First-principles data

Calculations on TlTi2Cl6 in C2/m with r2SCAN+U+rVV10 yield a cell volume per atom of 28 A^3/atom.